DFT results

| Formula | Symmetry | Theory | Theoretical band gap [eV] | experiment |
|---|---|---|---|---|
| V2GaN | P63/mmc | r²SCAN | 0.0 | - |
| Ca2ThTe4 | Cmmm | r2SCAN+rVV10 | 1.7 | - |
| FeCrSc2C4 | P-6m2, hexagonal | r²SCAN | 0.0 | - |
| Al3ScC3 | P6_3/mmc, hexagonal | r²SCAN | 0.3 | - |
| Fe3H | P-4m2, tetragonal | r²SCAN | 0.0 | - |
| Al2O8P2 | Imm2, orthorhombic | DD-r2SCANH | 10.3 | Al2O8P2 (phase not stated): optical gap = 8.1 eV |
| W2TiO6 | Pbcn, orthorhombic | r2SCAN+U | 0.9 | - |
| Cu2BaO3 | I4_1/amd, tetragonal | r²SCAN | 0.9 | - |